Compound; Space group; Case; Method; ΔEf [eV/atom]
tetragonal B1 Cu2 In1 Se4; I-42m; -; r²SCAN; -0.35
monoclinic Al7 H48 In1 Li8 Rb16; C2/m; -; r2SCANh; -0.35
LuTaN2; P63/mmc; -; r²SCAN; -1.70
HfZrW4; F-43m; -; r²SCAN; -0.15
tetragonal Mg2 P4 Si1 Sn1; I-4; -; r2SCAN+rVV10; -0.46
orthorhombic Ge1 O4 Sn1; Cmmm; -; r2SCAN+rVV10; -1.87
orthorhombic Cr3 Si1 Ta2; Cmcm; spin polarization neglected; r²SCAN; -0.25
cubic As1 Pd1 S1; P2_13; -; r²SCAN; -0.41
monoclinic Co2 Hf2 In5 Zr2; P2/m; -; r²SCAN; -0.38
hexagonal Be2 Ti1; P6/mmm; -; r2SCAN+rVV10; -0.16
orthorhombic Be1 Cu2 Ge1 S4; Pmn2_1; spin polarization neglected; r2SCANh; -0.64
hexagonal Ga1 In1 Se3; P6_1; -; HSE; -0.69
orthorhombic Co14 Fe1 Mn1; Cmmm; -; r²SCAN; -0.06
tetragonal Cu2 Sc5; I4/mmm; -; r²SCAN; -0.11
hexagonal Co2 In9 K1; P6/mmm; -; r2SCAN+rVV10; -0.11
tetragonal Ba2 Cu1 O4 Sc1; P4/mmm; -; r2SCAN+rVV10; -2.85